HSEsol run on TiCrP in P-62m, +2.4% biaxial strain in the (0001) plane, other dimensions held finished: near-Fermi-level density of states (DOS, window half-width ≈ 0.2 eV) = 0.306 states/eV per atom, elastic strain energy = 25.34 meV/atom, mean in-plane stress σ_∥ (positive = tensile) = 13.07 GPa
SCAN run on SrScS2 in R-3m, on the lattice of CaScS2 finished: near-Fermi-level density of states (DOS, window half-width ≈ 0.2 eV) = 0.388 states/eV per atom, mean carrier speed at the Fermi energy = 5.638 10⁵ m/s
DFT (r2SCAN) run on Cd3SnTe4 in Pm-3m, +2.25% shear strain between [110] and [001] finished: near-Fermi-level density of states (DOS, window half-width ≈ 0.2 eV) = 0.174 states/eV per atom, elastic strain energy = 0.957 meV/atom, shearing stress (τ) = 0.474 GPa
DFT-PBEsol run on GdTiO3 in P63/mmc finished: near-Fermi-level density of states (DOS, window half-width ≈ 0.2 eV) = 0.747 states/eV per atom, spin polarization near the Fermi level = -60.36 %, maximum atom-resolved spin moment = 6.714 μ_B
mBEEF run on Mg4GaSn5 in P4/mmm finished: near-Fermi-level density of states (DOS, window half-width ≈ 0.2 eV) = 0.408 states/eV per atom
DFT-PBEsol run on AlAsS2 in P2/c, at 1.5 GPa finished: near-Fermi-level density of states (DOS, window half-width ≈ 0.2 eV) = 0.156 states/eV per atom
DFT (r2SCAN) run on Ti3Co7 in C2/m, at 10 GPa finished: near-Fermi-level density of states (DOS, window half-width ≈ 0.2 eV) = 0.837 states/eV per atom
optB86b-vdW run on PdSn3P4 in I-42m finished: near-Fermi-level density of states (DOS, window half-width ≈ 0.2 eV) = 0.098 states/eV per atom
DFT-PBEsol run on Sc2SbS in Pmmn finished: near-Fermi-level density of states (DOS, window half-width ≈ 0.2 eV) = 0.552 states/eV per atom, polycrystalline shear modulus in the Voigt-Reuss-Hill approximation = 50.10 GPa, Young's modulus (Voigt–Reuss–Hill average) = 125.1 GPa, ν_VRH = 0.249, longitudinal wave speed c_L in a polycrystal = 5.581 km/s, transverse acoustic velocity v_T in polycrystalline form = 3.227 km/s
BLYP run on MoWCo4Ni2 in Cmmm finished: near-Fermi-level density of states (DOS, window half-width ≈ 0.2 eV) = 1.152 states/eV per atom
DFT (r2SCAN) run on Sc2MnCuSi4 in Amm2 finished: near-Fermi-level density of states (DOS, window half-width ≈ 0.2 eV) = 0.455 states/eV per atom
DFT (LDA) run on Pd2Pt4Ge3 in Amm2, +2% uniaxial strain along [010], other dimensions held finished: near-Fermi-level density of states (DOS, window half-width ≈ 0.2 eV) = 0.243 states/eV per atom
r2SCAN+rVV10 run on CdInN in P4/nmm finished: near-Fermi-level density of states (DOS, window half-width ≈ 0.2 eV) = 0.129 states/eV per atom
DFT (LDA) run on Au3Cu in Pm-3m (remark: doubtful) finished: near-Fermi-level density of states (DOS, window half-width ≈ 0.2 eV) = 0.330 states/eV per atom
DFT (r2SCAN) run on Hf6ZrTiP2 in P4/mmm finished: near-Fermi-level density of states (DOS, window half-width ≈ 0.2 eV) = 0.606 states/eV per atom, spin polarization near the Fermi level = -12.71 %, maximum atom-resolved spin moment = 0.965 μ_B
DFT (r2SCAN) run on Sc3FeIn in Pm-3m, using the La3FeIn cell parameters finished: near-Fermi-level density of states (DOS, window half-width ≈ 0.2 eV) = 0.719 states/eV per atom, maximum atom-resolved spin moment = 1.964 μ_B
hybrid DFT (HSE06) run on Cu4AuSn in C2 finished: near-Fermi-level density of states (DOS, window half-width ≈ 0.2 eV) = 0.208 states/eV per atom
DFT-PBEsol run on PbSbNO2 in P4/mmm finished: near-Fermi-level density of states (DOS, window half-width ≈ 0.2 eV) = 0.119 states/eV per atom
rVV10 run on TiMnFePt in F-43m, +2.25% biaxial strain in the (001) plane finished: near-Fermi-level density of states (DOS, window half-width ≈ 0.2 eV) = 0.476 states/eV per atom, mean carrier speed at the Fermi energy = 2.959 10⁵ m/s, spin polarization near the Fermi level = 46.01 %, maximum atom-resolved spin moment = 3.388 μ_B, MAE per atom (> 0 for easy axis) = -0.074 meV/atom, volumetric magnetocrystalline anisotropy K_mc (positive for easy axis, negative for easy plane) = -0.816 MJ/m³
DFT (LDA) run on TiFeSi2 in Fm-3m finished: near-Fermi-level density of states (DOS, window half-width ≈ 0.2 eV) = 1.064 states/eV per atom, mean carrier speed at the Fermi energy = 2.375 10⁵ m/s, spin polarization near the Fermi level = 58.28 %, maximum atom-resolved spin moment = 0.837 μ_B
DFT (r2SCAN) run on Ag2TcFCl5 in I4mm, using the K2TcFCl5 cell parameters finished: near-Fermi-level density of states (DOS, window half-width ≈ 0.2 eV) = 0.953 states/eV per atom
vdW-DF-C09 run on ZrGaNi6 in P4/mmm finished: near-Fermi-level density of states (DOS, window half-width ≈ 0.2 eV) = 0.821 states/eV per atom
hybrid DFT (HSE06) run on Zr2InN in P63/mmc, -1% uniaxial strain along [0001] finished: near-Fermi-level density of states (DOS, window half-width ≈ 0.2 eV) = 0.341 states/eV per atom, elastic strain energy = 0.766 meV/atom, tension-positive uniaxial stress = -1.752 GPa
DFT (LDA) run on TaSe2 in R-3m, +0.8% equibiaxial strain in (0001) finished: near-Fermi-level density of states (DOS, window half-width ≈ 0.2 eV) = 0.594 states/eV per atom, mean carrier speed at the Fermi energy = 4.538 10⁵ m/s